Q: What does transition-state theory on HSE06-D3(BJ)//r2SCAN+rVV10 give for the reaction C3H9Si* + H2 → C3H10Si + H* at a full inhibitor layer of hexamethyldisilazane (bound by SiMe3(NHSiMe3) + H* → SiC3H9* + SiC3H11N; 0.7 per nm²) on SiOCH, modeled as methylated amorphous SiO₂ with 2.8 Si-CH₃ and 1.4 OH per nm² (1.45 nm² cell, gas at 10 Pa) (remark: r2SCAN+rVV10 missed its lab check on layers' densities and losses; one patch of a glass that a learned potential made; the slab may have a lower form)?
A: The Ea(from adsorbed state, 250 °C) in the Arrhenius rate law is 2.62 eV, the common logarithm of the forward reaction rate coefficient (per second, from the adsorbed state) at 250 °C is -14.7, the log kb (base 10, backward reaction, s⁻¹) at 250 °C is -4.0, the kB T² d ln k_des/dT for the gaseous product at 250 °C is 0.46 eV, the decadic logarithm of the rate constant for release of the gaseous product from the surface in s⁻¹ at 250 °C is 11.3 and the lg of the reactive collision probability at the surface at 250 °C is -27.5.

Q: What does DFT-PBEsol give for perovskite-structured SrTiO₃ ((001) film clamped to the lattice of LaNiO3, space group I4cm, pseudocubic axes a ≤ b) (remark: not checked against measurements; the cell is polar, so this may be a frozen ferroelectric's response; omits the quantum motion that keeps real SrTiO3 non-polar)?
A: The polarization estimated from nominal ionic charges is 18.5 μC/cm2.

Task: estimate the r2SCAN ΔSCF on r2SCAN+rVV10 geometries result for an N atom (bonded to N and O, and to Si of the surface) of intact adsorbed N2O on clean (010)-oriented NiSi surface (Pnma convention, b shorter than a and c) (coverage 0.89 per nm²) (remark: not checked against measurements; the thin slab distorts; the surface is metastable, as it has a lower form; at best metastable, as a reacted form is lower; a bond of the surface opens).
Answer: core-level N 1s binding-energy shift (relative to N bonded to N and O in gaseous N2O, after adding the adsorbate-free surface's work function) -8.28 eV, initial-state part of the N 1s shift (relative to N bonded to N and O in gaseous N2O, after adding the adsorbate-free surface's work function) -2.77 eV and final-state (screening) part of the N 1s shift (relative to N bonded to N and O in gaseous N2O, after adding the adsorbate-free surface's work function) -5.51 eV

Task: estimate the r2SCAN+rVV10 result for wurtzite GaN with Be on 18.8% of the cation sites and compensating vacancies on 6.25% of the N sites (stress-free, one quasi-random Ga39Be9N45 cell) (remark: the same calculation in HSE06 missed its lab check).
Answer: calculated VBM–CBM gap (counting any defect levels) 1.46 eV

Q: What does transition-state theory on r2SCAN+rVV10 give for the reaction HfCp(NMe2)3 → C11H22HfN3* + H* (by C-H scission; HfCp(NMe2)3 = (cyclopentadienyl)tris(dimethylamido)hafnium) at a full inhibitor layer of acetylacetone (enol) (bound by Hacac → C5H7O2* + ½ H2; 2.5 per nm²) on clean Ru(0001) surface (1.57 nm² cell, gas at 10 Pa) (remark: not checked against measurements; the inhibitors move aside, over an unknown barrier; with estimated vibrations)?
A: The log10 of the prefactor of the reaction from the adsorbed state in s⁻¹ at 250 °C is 8.4 and the common logarithm of the forward reaction rate coefficient (per second, from the adsorbed state) at 250 °C is -4.8.

Q: What does r2SCAN+rVV10//rev-vdW-DF2 give for atomic C surface species on the Si-terminated (101̄2) face of NbSi₂ (remark: the same calculation in rev-vdW-DF2 missed its lab check)?
A: The formation energy with CH₄(g) and H₂(g) as reference states is 2.01 eV.

Q: What does ωB97X-D3(BJ) give for gaseous WF6(NHMe2)⁺ (doublet, in loosely held pieces, cation of: (dimethylamine)hexafluorotungsten)?
A: The ZPE is 2.893 eV.

Task: estimate the LAK on r2SCAN geometries result for Si (Fd-3m) with Al on 3.12% of the Si sites (1.5×10²¹ cm⁻³) (periodic array of neutral dopants, at the undoped r2SCAN lattice, no spin-orbit coupling) (remark: not checked against measurements).
Answer: doping-induced shift of the lowest VBM-derived level -0.899 eV, spectral weight carried by the lowest component of the split valence band maximum 7 %, energy shift upon doping of the second-lowest component of the split valence band maximum 0.213 eV and spectral weight of the second-lowest VBM-derived level 92 %

Task: estimate the r2SCAN+rVV10 result for anatase-phase TiO₂ with 1 Ti replaced by W and 2 O replaced by N in a cell of 8 formula units (lowest arrangement found, stress-free, space group Cm, the ideal anatase cell's axes a ≤ b) (remark: not checked against measurements; includes local shifts around the defects).
Answer: mean Ti polar displacement along the a axis 0.000 Å, average Ti polar off-centering along b 0.009 Å, average polar shift of Ti in the c direction 0.001 Å and polarization estimated from nominal ionic charges 8.3 μC/cm2

Task: estimate the RPBE//r2SCAN+rVV10 result for the reaction O(surface) + Cl2(g) → 2 Cl(surface) + 1/2 O2(g) on initially clean anatase TiO₂(101) after substitution of 2.6 O atoms per nm², each by 2 Cl (1.16 nm² cell) (remark: not checked against measurements).
Answer: average ΔE of reaction over the coverage range from zero to the present coverage 0.20 eV

Q: What does r2SCAN + spin-orbit coupling give for In₂PdSr [Cmcm] (r2SCAN structure, axes a < c < b)?
A: The ballistic conductance per unit area across the (111) plane is 0.395 ×10¹⁵ S/m².

Task: estimate the PBE0-D3(BJ) result for the gas-phase reaction Nb(iPr)Cl4 → NbCl4 + iPr.
Answer: reactant Nb-C distance to the leaving group 2.159 Å, total bond order to the leaving ligand (Wiberg-Mayer analysis) 0.87, relaxed force constant of the breaking bond 153 N/m, net Bader charge on the leaving group in the reactant -0.20 e and De (frozen fragment geometries) 257 kJ/mol

Task: estimate the DFT-HSE06 result for a-HfO₂/a-Al₂O₃ interface with a nearby oxygen vacancy (0.5 Å into the amorphous Al2O3 from interface 2, at a site bonded to 2 Al + 1 Hf) (remark: one site in one model; a metastable level; this method missed its lab check; includes rebonding).
Answer: vertical charge transition level above the VBM of amorphous HfO₂ (charge +1 → 0) 4.23 eV, relaxation energy after the vertical transition from charge +1 to 0 1.41 eV, vertical charge transition level above the VBM of amorphous HfO₂ (charge 0 → +1) 1.47 eV, relaxation energy after the vertical transition from charge 0 to +1 1.35 eV and mass-weighted atomic displacement on charge capture or emission, ΔQ (+1/0) 4.6 amu^½ Å

Q: What does ωB97M-V//r2SCAN+rVV10 give for the ligand transfer F* + AlH(CH3)2 → H* + AlF(CH3)2, which hands H to a top Hf atom (originally bonded to 5 F and 1 O) on amorphous HfO₂ (6.7 F nm⁻²) (1.19 nm² cell) (remark: r2SCAN+rVV10 missed its lab check on barriers; a higher saddle may lie on the way; a lower path may exist; one patch of a glass that a learned potential made; the barrier may be largely the molecule's release from another site; the surface is metastable, as it has a lower form)?
A: The barrier height measured from the adsorbed state is 1.13 eV, the transition-state energy relative to the separated reactants is -0.79 eV, the reverse barrier from the adsorbed products is 0.72 eV and the highest overall barrier between any state and a later state, with the desorption step counted is 2.11 eV.

Task: estimate the LAK on r2SCAN geometries result for an O atom (neighbours Ga at 1.91 Å (which has 5 O), Ga at 2.05 Å (4 O), In at 2.10 Å (5 O), In at 2.24 Å (6 O); 2.73 Å from the defect) at an O vacancy holding one H (charge 0; as H on metal; the missing O was bonded to 3 In and 1 Zn; nearest metals In at 1.9 Å, Ga at 1.9 Å, In at 2.5 Å, In at 3.0 Å and Zn at 3.0 Å) in a-In–Ga–Zn–O with cation ratio In:Ga:Zn = 4:1:1 (remark: not checked against measurements; a learned potential made the glass; the structure isn't a minimum in HSE06; it may ionize in a larger cell; this form is never the stable one in HSE06).
Answer: contact hyperfine parameter for O-17 -32.7 MHz, oxygen-17 principal hyperfine parameter A of smallest magnitude -25.3 MHz, principal value of A(¹⁷O) with the second-largest magnitude -25.4 MHz and principal value of A(¹⁷O) with the largest magnitude -47.6 MHz

Task: estimate the DFT-r2SCAN result for a C dangling bond (backed by three Si) near the interface of SiO2 on the polar faces of 4H-SiC (0.8 Å into the 4H-SiC from interface 2, the C face, (000-1), of 4H-SiC against SiO2, total charge 0, reaction: C-H → bare C + H on a nearby anion) (remark: one path at one site in one model; the same calculation in HSE06 missed its lab check).
Answer: forward barrier height 2.73 eV, ETS − EFS 0.40 eV and reaction energy (negative = exothermic) 2.33 eV